[r²SCAN] CuZn3MnZr [R3m]: ΔHf = -0.2 eV per atom
[SevenNet-0 (machine-learned potential)] TiZrHfN [Cm], 2 + 2 superlattice: ΔHf = -1.0 eV per atom
[r²SCAN+D3(BJ)] silver tetrafluoroaurate [Pmmn], 2 + 2 superlattice: ΔHf = -1.1 eV per atom
[RPA@r²SCAN] W3Nb [Immm]: ΔHf = 0.0 eV per atom
[SCAN+rVV10] alpha-silver aluminate (remark: doubtful: it includes the strain energy of another functional's geometry): ΔHf = -2.3 eV per atom
[rMS-RPBEl] SnCu4Sc [F-43m] (remark: doubtful: it includes the strain energy of another functional's geometry): ΔHf = -0.2 eV per atom
[PET-OMat-S (machine-learned potential)] TiNb4In [Amm2]: ΔHf = 0.0 eV per atom
[r²SCAN] AlInCu2S2TeSe [P1], 2 + 2 superlattice: ΔHf = -0.6 eV per atom
[GGA-PBEsol] CdTi [P4/nmm]: ΔHf = -0.1 eV per atom
[RPA@PBEsol] FeNb2 [I4/mmm] (remark: doubtful: it includes the strain energy of another functional's geometry): ΔHf = 0.0 eV per atom
[HSE] Pd2LaSbAs [P4/nmm]: ΔHf = -1.1 eV per atom
[DFT-LDA] Co2Rh2RuAg [Pm], 2 + 2 superlattice (remark: doubtful: it includes the strain energy of another functional's geometry): ΔHf = 0.2 eV per atom
[MS-PBEl] ScLuSe2 [P-3m1], 4 + 4 superlattice (remark: doubtful: it includes the strain energy of another functional's geometry): ΔHf = -1.6 eV per atom
[r²SCAN] GaInCo4Nb4 [Pmc21], 2 + 2 superlattice: ΔHf = -0.1 eV per atom
[SOGGA] Ir2VTa [P4/mmm], 3 + 3 superlattice: ΔHf = -0.5 eV per atom
[HSE] Mg5Y [Cmmm] (remark: doubtful: it includes the strain energy of another functional's geometry): ΔHf = -0.1 eV per atom
[r²SCAN] SnCu4GeS6 [P1], 1 + 1 superlattice (remark: doubtful: it includes the strain energy of another functional's geometry): ΔHf = -0.4 eV per atom
[SCAN+rVV10] ruthenium dioxide [P42/mnm]: ΔHf = -1.3 eV per atom [expt.: formation enthalpy = -305 kJ/mol, or -1.054 eV/atom]
[r²SCAN] CuAgSc2S4 [P2221], 2 + 2 superlattice: ΔHf = -1.3 eV per atom
[OFR2] SnRh3 [Pm-3m] (remark: doubtful: it includes the strain energy of another functional's geometry): ΔHf = -0.2 eV per atom
[MACE-MPA-0 (machine-learned potential)] Ag2AuNi [R3m]: ΔHf = 0.1 eV per atom
[GGA-PBEsol] cubic perovskite NbBaO3: ΔHf = -3.0 eV per atom
[GGA-PBEsol] Mg2Cd4AlGa [C2/m], 2 + 2 superlattice: ΔHf = 0.0 eV per atom
[HSE] FeIr4ZnGa2 [P4/mmm] (remark: doubtful: it includes the strain energy of another functional's geometry): ΔHf = -0.5 eV per atom
[r²SCAN] CdZnMg2SSe3 [Cm], 2 + 2 superlattice: ΔHf = -1.2 eV per atom
[SevenNet-l3i5 (machine-learned potential)] Zr3N [R-3c]: ΔHf = -1.0 eV per atom
[SevenNet-0 (machine-learned potential)] ZrTa3AlSn [Aem2], 1 + 1 superlattice: ΔHf = 0.0 eV per atom
[MACE-MPA-0 (machine-learned potential)] Ni2YGe2 [P4/nmm]: ΔHf = -0.7 eV per atom
[r²SCAN] CoCr3 [Pm-3n]: ΔHf = 0.3 eV per atom
[GGA-PBEsol] Eu2Zn4Si3Ge [Amm2]: ΔHf = -0.4 eV per atom
[r²SCAN] Pt3Co [Pm-3m]: ΔHf = -0.1 eV per atom
[r²SCAN] CoNiCuAl3 [Pmma], 2 + 2 superlattice (remark: doubtful: it includes the strain energy of another functional's geometry): ΔHf = -0.5 eV per atom